{"compound": "tellurium adatom on a free-standing trigonal-prismatic (2H) WSe2 monolayer", "method": "rev-vdW-DF2", "remark": "not checked against measurements", "formation energy when neutral (from solid Te) [eV]": 1.60}
{"compound": "freestanding 2H-phase WS2 monolayer with one S atom replaced by P under 4% in-plane biaxial tension", "method": "r2SCAN+rVV10", "remark": "a lower bound, as the guest's own compounds aren't counted; not checked against measurements", "formation energy when neutral (W-rich, with P from black P) [eV]": 0.54, "formation energy when neutral (S-rich, with P from black P) [eV]": 1.74}
{"compound": "Se_S in free-standing puckered monolayer GeS", "method": "r2SCAN+rVV10", "remark": "not checked against measurements", "formation energy when neutral (from solid Se and α-S) [eV]": 0.18}
{"compound": "substitutional Ti on the Mo site of freestanding single-layer Janus MoSSe (2H phase)", "method": "DFT-HSE06", "remark": "not checked against measurements", "formation energy when neutral (from hcp Ti and bcc Mo) [eV]": -0.22}